{"compound": "SiOCH model surface of methylated a-SiO2 (2.8 Si-CH3/nm², 1.4 OH/nm²)", "system": "isopropanol adsorbed, A = 1.45 nm² per cell", "method": "transition-state theory on rev-vdW-DF2//r²SCAN+rVV10", "remark": "not checked against measurements; one patch of a glass that a learned potential made; the slab may have a lower form", "Arrhenius E_des for intact molecular desorption at 250 °C [eV]": 0.68, "decadic logarithm of the molecular desorption rate constant in s⁻¹ at 150 °C": 8.9, "decadic logarithm of the molecular desorption rate constant in s⁻¹ at 250 °C": 10.5, "decadic logarithm of the molecular desorption rate constant in s⁻¹ at 350 °C": 11.5, "decadic logarithm of the molecular desorption rate constant in s⁻¹ at 450 °C": 12.2}
{"compound": "a-HfO2 with an OH site density of 6.7 sites/nm²", "system": "HfCl4 adsorbed on a full inhibitor layer of trimethoxy(propyl)silane (bound by Si(nPr)(OMe)3 + H* → SiC5H13O2* + CH4O; 2.5 per nm²), A = 1.19 nm² per cell", "method": "transition-state theory on optB88-vdW//r²SCAN+rVV10", "remark": "not checked against measurements; it binds more strongly between the inhibitors; one patch of a glass that a learned potential made; rates may be too high at low temperature; with estimated vibrations", "Arrhenius E_des for intact molecular desorption at 250 °C [eV]": 1.14, "decadic logarithm of the molecular desorption rate constant in s⁻¹ at 150 °C": 4.6, "decadic logarithm of the molecular desorption rate constant in s⁻¹ at 250 °C": 7.2, "decadic logarithm of the molecular desorption rate constant in s⁻¹ at 350 °C": 8.9}